Calculated properties

At the rev-vdW-DF2 level, Mo–ligand bond scission on Mo(111) (Mo((CH₃)₃CN)2* → Mo((CH₃)₃CN)* + (CH₃)₃CN*) shows a d(Mo–N) at the transition state for the bond being cleaved of 3.26 angstrom, a magnitude of the TS imaginary frequency with the slab atoms held fixed of 61 cm⁻¹, a net atomic Bader charges summed over the adsorbate in the transition state of -1.59 e and a ΔZPE‡ (forward) of -0.05 eV.
According to rev-vdW-DF2, MoNF₂* → MoF₂* + N* on the Mo/N-terminated β-Mo₂N(001) surface (remark: the saddle has no imaginary mode on a rigid slab; the barrier may be too low, as DFT didn't follow the whole path) has a d(Mo–N) at the transition state for the bond being cleaved of 2.61 angstrom, a net atomic Bader charges summed over the adsorbate in the transition state of -1.44 e and a ΔZPE‡ (forward) of -0.05 eV.